{"compound": "Y2TeI2", "space_group": "P-3m1", "method": "r2SCAN+rVV10", "magnetic moment [μB per atom]": 0.00}
{"compound": "Na2GeS3", "space_group": "Pnma", "method": "r2SCAN meta-GGA", "magnetic moment [μB per atom]": 0.00}
{"compound": "LiMgNiPt", "space_group": "F-43m", "method": "r2SCAN meta-GGA", "magnetic moment [μB per atom]": 0.00}
{"compound": "barium azide", "space_group": "P21/m", "method": "HSE06 hybrid DFT", "magnetic moment [μB per atom]": 0.00}
{"compound": "CsSb3O4Br2", "space_group": "Amm2", "method": "r2SCAN meta-GGA", "magnetic moment [μB per atom]": 0.00}
{"compound": "Ca2Pd2Ge", "space_group": "P4/mbm", "method": "r2SCAN meta-GGA", "magnetic moment [μB per atom]": 0.00}
{"compound": "Cs2TlSbI6", "space_group": "Fm-3m", "method": "HSE06 hybrid DFT", "magnetic moment [μB per atom]": 0.00}
{"compound": "MoCoP2", "space_group": "P63/mmc", "method": "GGA-PBEsol", "magnetic moment [μB per atom]": 0.00}
{"compound": "ScTiAl2", "space_group": "I4/mmm", "method": "r2SCAN meta-GGA", "magnetic moment [μB per atom]": 0.42}
{"compound": "KPd2S3", "space_group": "R-3m", "method": "r2SCAN meta-GGA", "magnetic moment [μB per atom]": 0.00}
{"compound": "CaCu2CdZn2", "space_group": "Cmmm", "method": "r2SCAN meta-GGA", "magnetic moment [μB per atom]": 0.00}
{"compound": "Li4(BH4)Cl3", "space_group": "Cmc21", "method": "r2SCAN meta-GGA", "magnetic moment [μB per atom]": 0.00}
{"compound": "Cs2KCoF6", "space_group": "Fm-3m", "method": "r2SCAN meta-GGA", "magnetic moment [μB per atom]": 0.00}
{"compound": "ordered In0.5Al0.5Te", "space_group": "Pmn21", "method": "r2SCAN+rVV10", "magnetic moment [μB per atom]": 0.00}
{"compound": "CsCaAuHg3", "space_group": "P3m1", "method": "GGA-PBEsol", "magnetic moment [μB per atom]": 0.00}
{"compound": "RbBi2F7", "space_group": "Cmmm", "method": "r2SCAN meta-GGA", "magnetic moment [μB per atom]": 0.00}